Simulation summary

Q: What does r2SCAN give for trigonal ZrHf$_{2}$C$_{3}$ (P-3m1)?
A: The real dielectric function ε$_{1}$(633 nm) is 3.1 and the imaginary relative permittivity (2nk) at 633 nm is 15.

Q: What does r2SCAN give for CuAu6Zn2 (P42/mnm)?
A: The N(E$_{F}$) is 0.27 per eV per atom.

Q: What does r2SCAN+rVV10 give for triclinic C$_{11}$H$_{12}$ClNO$_{3}$ (P-1)?
A: The average Bader charge of C is 0.12 e, the average Bader charge of H is 0.06 e, the average Bader charge of O is -0.71 e, the average Bader charge of N is 0.35 e and the average Bader charge of Cl is -0.33 e.

Task: estimate the r2SCAN+U result for triclinic CuRaP$_{2}$O$_{7}$ (P-1).
Answer: V$_{zz}$ at the Ra nucleus -18.5 ×10²¹ V/m², EFG asymmetry (Ra) 0.26, V$_{zz}$ at the Cu nucleus -18.3 ×10²¹ V/m², EFG asymmetry (Cu) 0.06, magnitude of C$_{Q}$(Cu) 97.4 MHz and frequency of the uppermost Cu NQR line 48.7 MHz

Task: estimate the r2SCAN result for tetragonal Al$_{4}$ZnRu$_{3}$ (P4/mmm).
Answer: magnitude of C$_{Q}$(Al) 4.12 MHz and frequency of the uppermost Al NQR line 1.19 MHz

Task: estimate the r2SCAN result for tetragonal Ir$_{4}$MgCa$_{2}$Ge$_{3}$ (P-4m2).
Answer: N(E$_{F}$) 0.34 per eV per atom

Q: What does r2SCAN give for rhombohedral Ga$_{4}$RhNi$_{2}$La (R-3m)?
A: The La 5d PDOS at E$_{F}$ (states/eV/La atom) is 0.58, the La 4f PDOS at E$_{F}$ (states/eV/La atom) is 0.13, the Ni 3d PDOS at E$_{F}$ (states/eV/Ni atom) is 0.44, the Rh 4d PDOS at E$_{F}$ (states/eV/Rh atom) is 0.39, the Ga 4s PDOS at E$_{F}$ (states/eV/Ga atom) is 0.046 and the Ga 4p PDOS at E$_{F}$ (states/eV/Ga atom) is 0.23.

Task: estimate the r2SCAN result for CoBiAs (P21/c) (remark: metallic, and in good metals electrons carry most of the heat).
Answer: ratio of bulk to shear moduli (K/G) 1.52, longitudinal elastic wave velocity (v$_{l}$) 4.51 km/s, transverse elastic wave velocity v$_{t}$ 2.67 km/s, average sound velocity 2.96 km/s, T$_{D}$ 331 K and minimum lattice thermal conductivity 0.77 W/m·K

Task: estimate the r2SCAN result for tetragonal Ru$_{2}$NiScB (P4/mmm).
Answer: occupation n_2p per B atom 2.6 and mean energy of the filled boron 2p states measured from the Fermi level -4.37 eV

Task: estimate the HSE06 result for Sr4SbAsN (Cmcm).
Answer: magnitude of the largest N magnetic moment within atomic spheres 0.43 μ_B

Q: What does r2SCAN give for hexagonal ZnSr$_{2}$GeSi$_{2}$ (P6$_{3}$/mmc)?
A: The occupation n_3d per Zn atom is 10, the mean energy of the filled zinc 3d states measured from the Fermi level is -7.49 eV, the occupation n_4s per Ge atom is 1.7, the mean energy of the filled germanium 4s states measured from the Fermi level is -8.45 eV, the occupation n_4p per Ge atom is 4.2 and the mean energy of the filled germanium 4p states measured from the Fermi level is -2.06 eV.

Q: What does r2SCAN give for rhombohedral Al$_{7}$Pd$_{2}$Mg$_{3}$ (R-3m)?
A: The N(E$_{F}$) is 0.37 per eV per atom.